Simulation summary

Formula	Symmetry	System	Method	DFT-RPBE adsorption energy Ead of molecularly adsorbed N₂ [eV]
ZrOsP	P-62m	(11-21) surface	RPBE	-0.18
Ru₆CaSiP₃(101̄1) surface	P6̄m2	-	RPBE	-0.58
W2MoReC4	P3m1	(10-10) surface	RPBE	-0.80
Ni₂ScSi₂(103) surface	I4/mmm	-	RPBE	-0.28
ScRuGe	P-62m	(11-21) surface	RPBE	-0.35
DyRh3B2	P6/mmm	(11-21) surface	RPBE	-0.51
Ni₂ThSi₂(103) surface	I4/mmm	-	RPBE	-0.26
Co₂MgEr₂(001) surface	Cmmm	-	RPBE	-2.06